Simulation summary

| Crystal | Symmetry | Case | Method | Remark | Result |
|---|---|---|---|---|---|
| zirconium monosulfide (ZrS) | P4/nmm | Lu atom occupying a Zr lattice site (Lu_Zr), 1 in 16 | SCAN+rVV10 | - | D(E) averaged from about 0.4 eV below to about 0.4 eV above EF 0.566 states/eV per atom |
| D03 GaFe3 | - | Pt atom occupying a Fe lattice site (Pt_Fe) (next to 4 Fe and 4 Ga), 1 in 24 | r2SCAN-L | doubtful: the average over energy may be far from the value at the Fermi level itself, and can even change the other way | D(E) averaged from about 0.4 eV below to about 0.4 eV above EF 0.813 states/eV per atom |
| SnSi4C2Ge3 | Cm | neutral Ge-on-C antisite, 30-atom cell | HSE06 | - | D(E) averaged from about 0.4 eV below to about 0.4 eV above EF 0.104 states/eV per atom |
| Pt14FeTa | P4/mmm | - | PBEsol | - | D(E) averaged from about 0.4 eV below to about 0.4 eV above EF 1.042 states/eV per atom; electron spin polarization in an energy window around EF -2.50 %; largest atomic spin magnetic moment 3.273 Bohr magnetons |